Computed values

## amorphous InGaZnO$_4$ quenched at 270 K/ps, Ga atom (bonded to 4 O; 1.55 Å from the defect) at an O vacancy (charge +2; the missing O was bonded to 1 In and 2 Ga; nearest metals Ga at 1.6 Å, Ga at 2.1 Å, In at 2.3 Å, In at 3.3 Å and Zn at 3.6 Å)
r2SCAN results
remark: not checked against measurements; a learned potential made the glass; includes a lasting rearrangement of the glass; without the cell's charged background, about 0.2 eV higher per unit of positive charge; with the core hole its sign may differ
ΔE$_B$(Ga 1s, initial state) with respect to the pristine-film Ga average: 0.21 eV
change in the atom's initial-state Ga 1s binding energy on introducing the defect: 0.52 eV